Computed values

PET-OMat-S (machine-learned potential) gives As8Ca4Cu5MnNi2 (I-42m) a heat of formation of -0.52 eV/atom. SevenNet-l3i5 (machine-learned potential) predicts that Fe6Pd8CoNi (Cmmm) has a heat of formation of -0.07 eV/atom. r2SCAN+SOC gives AgAu2Cu2Pd2 (C2/m) a heat of formation of -0.10 eV/atom. r2SCAN+D3(BJ)-ATM predicts that In2SnS (I-42d) has a heat of formation of -0.32 eV/atom. WC predicts that Ge6Ta2Zr (C222) (remark: doubtful: it includes the strain energy of another functional's geometry) has a heat of formation of -0.40 eV/atom. PET-OMAD-S (machine-learned potential) predicts that Ta7W (P-4m2) has a heat of formation of 0.03 eV/atom. vdW-DF2 gives Cu2V (Cmcm) (remark: doubtful: it includes the strain energy of another functional's geometry) a heat of formation of 0.25 eV/atom. HSE predicts that ordered AlP0.5As0.5 (I-42d) has a heat of formation of -0.68 eV/atom.